{"compound": "monoclinic HfO2", "space_group": "#14", "system": "complex of Hf-site Mg and O-site S, charge +1, spin 1/2, on the O site with 3 Hf at a mean 2.08 Å, about C1 symmetry, nucleus: O with 3 Hf at 2.10 to 2.18 Å and 1 Mg at 2.13 Å, 2.92 Å from the atom with the most spin", "method": "r2SCAN on HSE06 geometries", "remark": "this charge is never the stable one; in a test radical the isotropic part was over 25% off the all-electron value", "¹⁷O isotropic hyperfine coupling constant [MHz]": -9.04, "electron–nuclear dipolar coupling constant T for ¹⁷O (A∥ = A_iso + 2T) [MHz]": -3.81}
{"compound": "α-cristobalite SiO2(101) with 4.9 single silanols per nm²", "system": "Al atom (in CH6AlN2; bonded to N and C, and to 2 O of the surface) of the adsorbed product of the step O-AlMe2* + N2H4 → O-AlMe(NHNH2)* + CH4 (earlier: AlMe3 monomer binds at O-H and loses Me as CH4), coverage 0.61 per nm²", "method": "PBEsol ΔSCF on r2SCAN+rVV10 geometries", "remark": "not checked against measurements; the product may have lower forms", "Al 2p3/2 binding energy shift relative to Al bonded to 3 C in gas-phase trimethylaluminum [eV]": 0.13}
{"compound": "alpha-Al2O3", "system": "complex of Al-site Ca and O-site Cl, charge +2, spin 1, about C1 symmetry, nucleus: O with 4 Al at 1.87 to 2.24 Å and 1 O at 2.11 Å, with the most spin", "method": "hybrid DFT (HSE06)", "principal component of A(¹⁷O) with the smallest absolute value [MHz]": 16.0, "intermediate-magnitude principal value of the ¹⁷O hyperfine tensor [MHz]": 16.1, "¹⁷O principal hyperfine coupling constant (largest in magnitude) [MHz]": -123, "core-polarization contribution to the ¹⁷O isotropic hyperfine coupling constant [MHz]": 38.9}
{"compound": "initially clean TiN(100) with 2.8 Cl atoms added per nm²", "system": "recoil ejection of TiCl from the surface, one run with TiCl recoiling as a unit at an initial 8.573 eV along the outward normal, bound to the surface by 5 Ti–N bonds, its Ti starting 2.31 Å below the uppermost atom, 0.71 nm² supercell at 0 K", "method": "r2SCAN molecular dynamics", "magnetization integrated over the atomic spheres of the TiCl at 162.96 fs [μB]": 2.04}